Simulation summary

1. amorphous InGaZnO$_4$ with a low mass density of 4.75 g cm⁻³, O atom (bonded to 1 Ga and 2 Zn; 3.91 Å from the defect) at an O vacancy (charge +2; the missing O was bonded to 2 In and 1 Zn; nearest metals Zn at 2.4 Å, Zn at 2.8 Å, In at 2.9 Å, Ga at 3.9 Å and Zn at 4.0 Å): HSE06 on r²SCAN geometries (remark: such values missed their lab check; a learned potential made the glass; includes a lasting rearrangement of the glass) quadrupole coupling C_Q of ¹⁷O 4.20 MHz